Relaxed structures from a DFT study of interstitial O near the interface of HfO2/SiO2 on Si0.5Ge0.5(001) strained to Si

They can include metastable forms and reference structures, such as a clean host or a free molecule. Learned potentials proposed many of the starting structures, and made any amorphous part.

A periodic cell (Ge80H8Hf66O261Si164), relaxed in HSE06:
579
Lattice="10.8885 10.8885 0 -10.8885 10.8885 0 1.0953 -0.3708 38.3968" pbc="T T T"
O -8.045 13.621 0.015
O 2.84 13.643 0.009
O -2.589 8.118 0.057
Si -1.445 9.266 0.135
O -2.571 19.001 0.066
Si -1.43 20.153 0.146
Si 1.959 7.055 0.239
Si -6.87 9.446 0.234
Si 4.027 9.439 0.226
Si -6.867 14.739 0.168
Si 4.025 14.755 0.158
Si 1.962 17.949 0.241
Si 1.592 1.728 0.275
Si -3.701 6.971 0.334
Si 1.595 12.629 0.267
Si -1.786 3.604 0.445
Si -3.421 12.693 0.44
Si 7.47 12.684 0.439
Si -1.788 14.502 0.447
Si -3.677 17.852 0.35
Si 0.187 8.109 1.426
Si 0.2 18.995 1.448
Ge -5.302 8.233 1.529
Ge 5.596 8.227 1.526
Si -8.065 10.981 1.511
Si 2.826 10.988 1.486
Si 5.637 13.648 1.537
Si 3.005 5.48 1.573
Si -2.43 10.926 1.571
Si 8.465 10.919 1.576
Si -5.255 13.637 1.555
Si 3.012 16.378 1.573
Ge 0.063 2.791 1.674
Si -2.614 5.403 1.659
Ge 0.062 13.687 1.67
Si -2.586 16.296 1.691
Si -1.17 6.791 2.891
Ge -9.355 9.513 2.893
Ge 1.516 9.531 2.859
Ge -3.896 9.606 2.946
Si -6.646 12.272 2.918
Si 4.242 12.287 2.887
Si -1.132 17.677 2.938
Ge 1.538 4.191 2.982
Ge -6.583 6.842 3.023
Ge 4.297 6.844 3.014
Ge 7.005 9.591 2.951
Ge 1.536 15.091 2.973
Ge -1.144 1.312 3.107
Ge -3.97 4.086 3.067
Ge -1.155 12.212 3.103
Ge -3.975 14.982 3.069
Si 2.915 2.748 4.322
Si -2.523 8.165 4.284
Si 2.893 8.241 4.324
Si 5.572 10.944 4.311
Si 2.906 13.639 4.295
Si -2.511 19.044 4.309
Si -2.537 2.728 4.421
Si 0.097 5.484 4.351
Si -7.972 8.222 4.365
Ge 0.242 10.843 4.442
Si -5.318 10.922 4.353
Si -2.546 13.628 4.423
Si 0.158 16.379 4.412
Ge -5.266 5.487 4.491
Ge 5.614 5.495 4.488
Ge -10.636 10.837 4.456
Ge 1.46 6.879 5.655
Si 4.242 9.605 5.712
Ge 1.613 1.402 5.813
Si -1.173 4.091 5.789
Ge 4.174 4.124 5.812
Ge -3.829 6.867 5.824
Ge 7.044 6.865 5.837
Ge -1.247 9.52 5.772
Ge 9.674 9.498 5.792
Si -6.619 9.552 5.778
Ge 6.976 12.232 5.761
Ge -3.935 12.265 5.772
Ge 1.595 12.31 5.791
Si -1.183 14.994 5.791
Ge 4.184 14.98 5.795
Ge 1.569 17.725 5.762
Si 2.765 5.552 7.073
Si 5.585 8.275 7.11
Si 0.178 2.736 7.195
Si -2.496 5.441 7.198
Si -5.275 8.197 7.192
Ge 0.149 8.18 7.193
Si -7.931 10.904 7.205
Si -2.554 10.923 7.176
Si 2.938 10.927 7.177
Si 8.355 10.901 7.183
Si 0.157 13.628 7.186
Ge 5.617 13.624 7.177
Ge -5.279 13.656 7.213
Si -2.499 16.33 7.222
Si 2.899 16.384 7.202
Ge 0.189 19.05 7.218
Si 4.032 7.022 8.349
Si -1.184 1.361 8.566
Ge -3.887 4.102 8.603
Ge 1.576 4.126 8.57
Si -6.611 6.812 8.581
Ge -1.189 6.803 8.643
Ge -3.863 9.534 8.587
Ge 7.01 9.526 8.581
Ge -9.314 9.553 8.612
Ge 1.517 9.607 8.571
Si -1.172 12.23 8.565
Ge -6.611 12.269 8.644
Ge 4.267 12.271 8.623
Ge -3.783 14.902 8.644
Ge 1.554 14.991 8.574
Ge -1.181 17.69 8.653
O 4.777 5.923 9.271
Si 2.88 8.259 9.947
Si 2.978 2.82 10.011
Si -7.932 8.166 9.984
Si -2.526 8.191 10.037
Si 8.357 8.181 10.038
Ge -5.199 10.907 10.046
Si 0.107 10.877 9.969
Ge 5.684 10.916 10.028
Si 11.015 10.875 9.97
Si -2.472 13.514 10.017
Si 8.356 13.581 9.975
Si 2.947 13.689 9.994
Si 5.601 16.338 9.99
Ge 0.202 5.436 10.052
Ge 0.202 16.319 10.066
Si -5.056 16.074 10.241
Ge 1.569 1.372 11.237
Ge 1.569 12.236 11.237
Ge -1.249 4.066 11.408
Ge -3.91 6.798 11.387
Ge 1.629 6.837 11.408
Ge -6.576 9.508 11.416
Si -1.182 9.52 11.446
Ge 4.317 9.504 11.391
Si 9.691 9.536 11.437
Ge -1.226 14.939 11.435
Si 4.308 14.996 11.438
Ge 1.604 17.733 11.437
Ge 7.061 6.777 11.465
Ge -3.824 12.233 11.534
Ge 7.048 12.27 11.498
Si 4.359 3.983 11.583
Si 2.949 10.955 12.648
Ge 0.174 2.632 12.703
Si -7.943 10.971 12.657
Ge 0.194 13.501 12.718
Si -2.578 5.461 12.816
Si 3.02 5.491 12.821
Si 0.196 8.161 12.796
Si 2.994 16.383 12.823
Si 0.175 19.072 12.807
Ge 5.684 8.15 12.902
Ge -5.208 8.159 12.914
Si -2.52 10.796 12.943
Si 8.35 10.825 12.914
Si 5.631 13.629 12.871
Si -2.514 16.332 12.89
Si -5.218 13.537 12.99
Ge 1.575 4.066 14.008
Ge -9.258 9.6 14.039
Ge 1.635 9.587 14.035
Ge 1.583 14.943 14.02
Si -1.179 6.808 14.155
Si -6.629 12.141 14.221
Si 4.264 12.191 14.151
Si -1.135 17.698 14.213
Ge -1.115 12.155 14.266
Ge 9.761 12.161 14.251
Ge 6.975 15 14.303
Ge 4.229 6.87 14.385
Ge -3.886 14.989 14.354
Ge 4.22 17.751 14.381
Ge -3.846 9.487 14.492
Ge 7.046 9.501 14.467
Si 0.019 5.205 15.337
Si 2.647 2.496 15.383
Si 2.664 13.38 15.381
Si 0.064 16.089 15.38
Si 0.56 0.184 15.52
Si -2.177 2.967 15.484
Si -7.623 8.759 15.536
Si 3.287 8.785 15.529
Si 5.08 10.434 15.505
Si 0.577 11.062 15.519
Si -2.141 13.853 15.518
Si -5.822 10.381 15.556
Si -5.024 5.755 15.658
Si 5.87 5.765 15.667
Si -2.608 7.803 15.774
Si 8.283 7.821 15.782
O 1.556 1.408 15.926
O -1.065 4.096 15.931
O 1.594 12.27 15.92
O -1.023 14.976 15.966
O -3.801 6.742 16.091
O 7.083 6.766 16.09
H 0.76 5.853 16.439
H 0.833 16.703 16.482
O 3.098 3.295 16.724
O 3.103 14.173 16.729
O 8.172 13.105 16.827
O 0.354 10.258 16.929
H 5.328 10.912 16.895
O -2.678 13.089 16.854
O 0.343 21.151 16.928
O 2.532 8.678 17.009
H -5.571 10.838 16.953
O 2.499 19.54 17.009
O 5.15 5.416 17.08
O 5.15 16.283 17.071
O -1.913 8.05 17.248
O -1.928 18.954 17.266
Si 1.329 9.358 17.88
Si 1.314 20.249 17.881
O -4.377 14.441 18.24
Si 2.624 3.363 18.269
O -0.809 5.899 18.329
Si -2.992 13.612 18.349
Si 7.892 13.605 18.337
Si 2.622 14.246 18.272
O 6.508 14.436 18.266
O -0.804 16.797 18.329
O 1.107 3.973 18.386
O 1.106 14.857 18.395
Si 5.342 4.64 18.471
Si -1.05 7.487 18.513
O 0.387 8.226 18.543
Si 5.338 15.526 18.473
Si -1.062 18.383 18.524
O 0.368 19.134 18.564
O -1.622 3.461 18.807
O -1.627 14.367 18.828
O -8.193 12.771 18.885
O 2.697 12.766 18.889
O 3.856 4.185 18.957
Si -0.344 4.478 18.97
O -8.88 10.245 19.042
O 3.851 15.075 18.96
Si -0.342 15.376 18.977
O 2.003 10.24 19.054
O -3.4 12.397 19.304
O 7.503 12.376 19.282
O -4.937 5.574 19.641
O 5.96 5.564 19.645
O -1.831 7.747 19.94
Si -8.789 11.644 19.856
Si 2.099 11.641 19.861
O -1.845 18.629 19.951
O 0.596 1.263 20.222
O 0.597 12.154 20.225
O -4.193 10.079 20.305
O 6.698 10.072 20.303
O -0.131 4.709 20.542
O -0.126 15.614 20.548
Si -3.326 11.435 20.584
Si 7.565 11.431 20.577
O -1.731 11.148 20.771
O 9.158 11.144 20.775
Si -4.482 5.189 21.148
O -7.922 11.49 21.202
O 2.966 11.489 21.206
Si -4.479 16.074 21.154
Si -0.469 1.03 21.386
O -3.039 4.536 21.415
Si -0.471 11.921 21.387
O -3.036 15.423 21.425
Si -1.656 7.987 21.539
Si -1.66 18.875 21.548
Hf -4.862 8.802 21.63
Hf 6.028 8.799 21.629
O -4.485 6.663 21.842
O 6.404 6.661 21.846
O -5.581 15.047 21.786
O 5.306 15.05 21.782
O -0.494 8.944 21.929
O -0.497 19.832 21.933
O 3.283 5.768 22.004
O -3.782 12.095 21.975
O 7.101 12.097 21.963
O 3.281 16.656 22.004
O -0.827 2.414 22.227
Hf -1.145 4.466 22.152
O -6.707 8.238 22.206
O 4.183 8.237 22.211
O -0.827 13.305 22.228
Hf -1.141 15.357 22.155
O -1.541 6.575 22.387
O -3.001 8.559 22.357
O 7.885 8.56 22.366
O -1.542 17.465 22.397
O 2.876 3.159 22.514
Si 3.914 4.377 22.536
O 1.588 7.71 22.482
O 2.876 14.048 22.515
Si 3.914 15.267 22.536
O 1.588 18.599 22.482
O 0.181 0.28 22.667
Si 3.048 7.197 22.703
O 0.176 11.168 22.668
Si 3.048 18.087 22.702
O -5.444 10.265 22.91
O 5.446 10.264 22.907
Hf -7.723 11.934 23.116
Hf 3.164 11.934 23.119
O 0.416 4.812 23.478
Hf 0.726 9.24 23.455
O 0.417 15.702 23.482
Hf 0.727 20.128 23.456
O -8.266 9.966 23.613
O 2.621 9.965 23.613
Hf -3.277 6.643 23.653
Hf -3.279 17.531 23.659
Hf -4.281 11.744 23.861
Hf 6.608 11.745 23.854
O -5.967 12.836 23.907
O 4.923 12.837 23.904
O 1.609 1.826 24.054
O 1.607 12.716 24.054
O 3.866 4.611 24.188
O -4.389 5.021 24.156
O 3.868 15.501 24.188
O -4.39 15.908 24.159
Hf -0.426 1.549 24.281
O -2.005 4.875 24.272
Hf -0.427 12.438 24.283
O -2.456 12.882 24.336
O 8.433 12.882 24.33
O -2.005 15.763 24.278
O 3.38 7.221 24.375
O -4.976 7.621 24.373
O 5.911 7.619 24.378
O 3.381 18.111 24.374
Hf 1.868 3.838 24.508
Hf -6.416 9.203 24.457
Hf 4.473 9.201 24.454
Hf 1.869 14.727 24.51
O 0.602 7.836 24.988
O 0.602 18.724 24.989
Hf -0.435 6.04 25.058
O -2.13 7.45 25.11
O -0.225 10.617 25.064
O 10.664 10.617 25.063
Hf -0.435 16.929 25.062
O -2.13 18.338 25.114
O -4.643 10.164 25.227
O 6.246 10.166 25.223
Hf 5.071 5.929 25.322
Hf -3.361 14.506 25.346
Hf 7.527 14.506 25.343
Hf 5.072 16.82 25.32
O -7.15 11.231 25.393
O 3.738 11.234 25.39
O 0.141 3.074 25.588
O 0.141 13.963 25.59
O 1.404 5.493 25.785
O 1.404 16.381 25.788
O -4.286 12.575 25.862
O 6.604 12.575 25.857
Hf -6.323 13.089 26.039
Hf 4.568 13.09 26.037
O 2.74 3.013 26.223
O 2.742 13.901 26.223
Hf 2.184 7.326 26.338
O -5.276 14.906 26.264
O 5.614 14.907 26.261
Hf 2.184 18.214 26.34
O -7.152 8.785 26.355
O 3.735 8.785 26.353
O -4.162 6.279 26.657
O 6.726 6.277 26.659
O 3.782 6.038 26.838
O 3.784 16.926 26.837
O -1.074 6.005 26.933
O -2.255 9.775 26.851
O 8.635 9.774 26.85
O -1.074 16.893 26.937
Hf -2.559 7.589 27.109
Hf 8.329 7.589 27.113
Hf -0.335 10.434 27.117
Hf 10.554 10.434 27.117
Hf -4.037 10.653 27.088
Hf 6.852 10.652 27.084
O 1.483 0.78 27.183
O -2.873 3.763 27.237
O 1.308 9.128 27.199
Hf -7.843 10.48 27.238
Hf 3.045 10.481 27.235
O 1.482 11.668 27.182
O -2.875 14.651 27.241
O 1.308 20.017 27.2
O -0.933 1.462 27.369
O -0.934 12.351 27.371
Hf 0.964 2.717 27.488
Hf 0.963 13.606 27.49
O -6.17 11.794 27.675
O 4.72 11.793 27.672
O -4.358 8.829 27.888
O 6.532 8.829 27.888
Hf -4.35 4.926 28.224
Hf -4.35 15.814 28.227
O -0.885 7.942 28.345
O -0.886 18.83 28.349
O 1.969 6.909 28.394
O 1.971 17.799 28.395
O -0.475 3.921 28.528
O -3.6 12.036 28.514
O 7.288 12.035 28.51
O -0.475 14.809 28.53
O 2.268 3.792 28.646
O 2.268 14.682 28.646
Hf -1.988 13.394 28.708
Hf 8.9 13.393 28.704
Hf 3.405 5.475 28.819
O -5.953 14.576 28.797
O 4.935 14.575 28.793
Hf 3.407 16.364 28.818
O -2.835 6.182 28.872
O -2.836 17.071 28.875
Hf -0.904 5.865 29.072
Hf -0.905 16.753 29.076
O -5.642 6.402 29.173
O 5.245 6.403 29.174
O -8.091 9.727 29.2
O 2.798 9.725 29.197
O -0.24 10.335 29.196
O 10.649 10.335 29.196
Hf 0.86 8.518 29.302
Hf 0.859 19.406 29.304
Hf -5.265 12.779 29.532
Hf 5.623 12.777 29.528
O 0.949 1.874 29.683
Hf -5.093 8.34 29.716
Hf 5.796 8.34 29.716
O 0.949 12.763 29.681
O -3.563 14.362 29.738
O 7.324 14.36 29.733
O -5.456 10.493 29.975
O 5.432 10.492 29.973
O -7.13 12.405 30.224
O 3.758 12.404 30.221
O 0.204 6.943 30.436
O 0.205 17.831 30.439
Hf 2.383 2.977 30.528
Hf 2.384 13.866 30.526
O -1.592 12.768 30.596
O 9.295 12.766 30.593
O 2.921 5.113 30.701
O -3.48 8.225 30.697
O 7.407 8.221 30.7
O 2.924 16.001 30.701
Hf -7.251 10.375 30.846
Hf 3.637 10.375 30.845
Hf 0.031 11.38 30.908
Hf 10.919 11.38 30.908
O -1.319 4.653 31.079
O -1.319 15.545 31.078
O -6.45 8.489 31.217
O 4.44 8.489 31.218
O 0.93 9.364 31.209
O 0.927 20.252 31.211
O -5.008 13.394 31.572
O 5.88 13.39 31.567
Hf -2.932 14.135 31.727
Hf 7.956 14.134 31.721
O 1.973 0.853 31.924
O 1.973 11.742 31.922
O 1.091 3.692 31.987
O 1.092 14.582 31.983
Si -0.278 4.499 32.293
Si -3.146 8.413 32.263
Si 7.742 8.413 32.265
Si -0.277 15.388 32.29
O 3.536 3.394 32.386
O -3.792 4.928 32.398
O 3.536 14.281 32.384
O -3.784 15.816 32.418
O -1.689 7.849 32.52
Hf 0.3 7.869 32.465
O -1.689 18.739 32.523
Hf 0.3 18.758 32.47
O 2.427 7.22 32.582
O -3.394 9.955 32.648
O 7.495 9.957 32.643
O -0.982 10.989 32.6
O 9.906 10.992 32.601
O 2.426 18.109 32.584
Hf 2.543 5.194 32.781
Si -6.034 13.495 32.84
Si 4.856 13.493 32.835
Hf 2.545 16.083 32.78
O 0.381 5.816 32.937
O 0.381 16.704 32.939
O -7.644 9.848 33.019
O 3.242 9.847 33.018
O -3.049 12.597 32.955
O 7.84 12.6 32.954
O -4.354 7.595 33.074
O 6.536 7.596 33.079
Si 8.437 11.142 33.249
O -6.611 12.016 33.205
O 4.278 12.013 33.201
O 4.762 5.96 33.269
Hf -6.801 7.961 33.281
Hf 4.087 7.96 33.282
Si -2.45 11.14 33.25
Si -8.118 11.368 33.313
Si 2.771 11.368 33.311
O 4.759 16.847 33.262
O -1.084 3.586 33.4
Si -4.482 5.945 33.408
Si 6.409 5.948 33.421
O -1.084 14.471 33.393
O -5.44 14.208 34.18
O 5.453 14.206 34.173
O 0.32 8.72 34.257
O 0.319 19.607 34.263
O 1.944 0.783 34.627
O 1.944 11.674 34.624
O 2.467 5.218 34.74
O 2.473 16.104 34.74
O -3.671 5.843 34.817
O -3.676 16.743 34.836
O -2.599 10.961 34.872
O 8.285 10.96 34.87
Si -0.876 3.431 35.059
O 3.448 7.629 35.138
Si -0.876 14.321 35.053
O 3.452 18.515 35.138
O 0.646 2.877 35.411
O 0.646 13.768 35.406
O -1.229 4.908 35.595
O -1.601 7.459 35.567
O -2.071 13.395 35.58
O 8.819 13.391 35.584
O -1.226 15.8 35.582
O -1.599 18.35 35.582
O 3.506 2.531 35.659
Si -0.111 8.141 35.69
O 3.508 13.422 35.651
Si -5.759 13.68 35.705
Si 5.131 13.685 35.7
Si -0.106 19.027 35.698
Si 1.979 1.944 35.767
Si -2.376 6.056 35.783
Si 2.472 6.468 35.758
O -4.67 12.459 35.825
O 6.22 12.464 35.831
Si 1.98 12.838 35.761
Si -2.371 16.945 35.794
Si 2.477 17.354 35.759
Si -3.059 12.136 35.878
Si 7.829 12.133 35.879
O 0.968 6.995 36.05
O 0.971 17.878 36.048
O -0.068 9.213 36.94
O -5.43 14.668 36.962
O 5.457 14.681 36.951
O -0.051 20.096 36.951
O 1.899 1.23 37.217
O 2.89 5.898 37.222
O 1.898 12.129 37.212
O 2.892 16.789 37.225
O -3.005 5.98 37.276
O -2.977 16.849 37.295
H -5.177 9.63 37.387
H 5.716 9.611 37.373
O -2.746 11.684 37.384
O 8.145 11.673 37.383
H -0.223 3.647 37.506
H -0.233 14.553 37.508
O 3.999 7.949 38.224
O -6.897 7.962 38.217
